orthorhombic BaSrZrS$_2$Te$_2$ (Cmcm) by r²SCAN -> E$_{form}$ -1.96 eV/atom
La3Zn8In3 (C2/m), Cd substituting for In (8-fold site), 1 in 6 by HISS -> electronic density of states near the Fermi level (within about 0.4 eV) 0.392 states/eV per atom
Ta3Mo2Fe (P4/mmm), (110) surface, 8.9 Å film by GGA-PBEsol -> surface energy 2.86 J/m^2
La5Lu3Si8O28 (P1) by SevenNet-0 (machine-learned potential) -> VRH shear modulus G 43.89 GPa, polycrystalline Young's modulus (Hill) 117.8 GPa, maximum zone-centre phonon frequency ω$_{max}$ of the modelled cell 975.0 cm-1, energy relative to the composition-weighted average of Lu$_2$Si$_2$O$_7$ and La$_2$Si$_2$O$_7$ in their P43212 forms 19.68 meV atom⁻¹, Poisson's ratio (Hill) 0.342, isotropic aggregate V$_P$ 5.813 km s⁻¹
rhombohedral TaNb$_2$WC$_4$ (R3m) by PET-OMat-S (machine-learned potential) -> compression modulus 306 GPa
orthorhombic LaRh$_2$P$_2$ (Fmmm), Te$_{P}$ (4-fold site), 1 in every 12 substituted by HISS -> electronic density of states near the Fermi level (within about 0.4 eV) 0.292 states/eV per atom
Ba2PdAu6Si (R-3m) by r²SCAN -> volume per atom 24.1 A^3/atom
CdZn2STeSe (Cm) by rVV10 (remark: doubtful: it includes the strain energy of another functional's geometry) -> E$_{form}$ -0.60 eV/atom
HgAsP (R3m), (11-20) surface, 7.0 Å film by HISS+SOC -> computed E$_g$ 0.48 eV
rhombohedral CsClF$_2$ (R$\bar{3}$m), S$_{Cl}$, 1 in every 8 substituted by r²SCAN -> total spin magnetic moment of the cell 1 μ_B, maximum spin magnetic moment on a single atom 0.380 μ_B
rhombohedral PdNi$_3$GeSi$_3$ (R3), Zn$_{Pd}$, 1 in every 4 substituted by r²SCAN -> electronic density of states near the Fermi level (within about 0.4 eV) 0.397 states/eV per atom
tetragonal W$_5$Mo (P4/mmm), (110) surface, 6.7 Å thick by r2SCAN+SOC (remark: doubtful) -> electronic density of states near the Fermi level (within about 0.2 eV) 0.853 states/eV per atom
monoclinic SrY$_2$Te$_4$ (P2/m), neutral Vac$_{Y}$ (site 1 of 2), supercell size: 28 atoms, reference: pure elements by MACE-MPA-0 (machine-learned potential) -> ΔE$_f$ 5.54 eV
tetragonal V$_5$MoFe$_2$ (I4/mmm), Cr$_{Mo}$, 1 in every 4 substituted by r2SCAN+rVV10 -> ΔE$_{sub}$ 0.00 eV
MnV2O4 (I41/amd), Ti substituting for V, 1 in 8 by r2SCAN+rVV10 (remark: not the ground state; doubtful: the cells may differ in a second way, such as a distortion that only some of them made, so their differences needn't come from the stated change) -> electronic density of states near the Fermi level (within about 0.4 eV) 0.310 states/eV per atom
MoW3ReS9Te (Cm) by r²SCAN -> computed E$_g$ 0.00 eV
cubic Rh$_4$InSe$_8$ (F$\bar{4}$3m), (001) surface, 15.8 Å thick by MACE-MPA-0 (machine-learned potential) -> surface energy 0.38 J/m^2
monoclinic Ga$_2$AlTe$_3$ (C2/m), neutral O$_{i}$, supercell size: 36 atoms, reference: pure elements by r2SCAN+D3(BJ) -> ΔE$_f$ -3.54 eV
monoclinic Ca$_2$Mn$_3$ReO$_{16}$ (Cm) by HSE06+D3(BJ) -> computed E$_g$ 3.03 eV
Hf3N (R-3c) by r²SCAN -> unit-cell parameter a 5.562 Å, cell length c 15.53 Å
orthorhombic ordered InTe$_{0.5}$S$_{0.5}$ (Pmn2$_1$), (110) surface, 9.4 Å thick by r²SCAN (remark: doubtful) -> computed E$_g$ 1.52 eV
hexagonal NaO (P6$_3$/mmc), S$_{O}$, 1 in every 16 substituted by HSE (remark: doubtful: it includes the strain energy of another functional's geometry) -> ΔE$_{sub}$ 0.60 eV
chalcopyrite ZnGeP$_2$, Pb$_{Zn}$, 1 in every 8 substituted by SevenNet-0 (machine-learned potential) -> ΔE$_{sub}$ 1.46 eV
monoclinic PdNb$_2$S$_6$ (C2/m), Cl$_{S}$ (site 1 of 3), 1 in every 18 substituted by LDA -> electronic density of states near the Fermi level (within about 0.4 eV) 0.193 states/eV per atom